TiC (titanium monocarbide), thin film exposing the (001) face, about 13 Å thick, with Zr for the outermost Ti by DFT (PBEsol) → work function 3.67 eV
TiGeSi2C2Sn2 (space group P3m1) by SevenNet-l3i5 (machine-learned potential) → volume 19.1 Å³/atom
ordered KTa₀.₅Nb₀.₅O₃ (space group Fm-3m), neutral point defect V_{Ta}, 40-atom cell by SCAN → net spin moment of the cell 5 μB, largest spin moment on one atom 0.523 μB
Li₂PtSb (space group F-43m), (110) face, 4.5 Å film by DFT (PBE) → mean distance to the nearest neighbour 2.594 Å, distance between the film's outermost nuclei 2.640 Å, shortest distance between two atoms 2.554 Å
RuNiSi₄ (space group P4/mmm), (101) face, 12.8 Å film by PW91 (remark: doubtful: it includes the strain energy of another functional's geometry) → surface energy 1.04 J/m2
TaGeSi (space group Cm) by LAK → density of states within about 0.4 eV of the Fermi level 0.255 states/eV per atom
double perovskite LiLa₂TaO₆ by SevenNet-l3i5 (machine-learned potential) → formation energy -3.14 eV/atom
In₂AlP₂Sb (space group I-4m2), point defect Ge_{In}, 1 in 10 by PET-OMat-S (machine-learned potential) → substitution energy 0.63 eV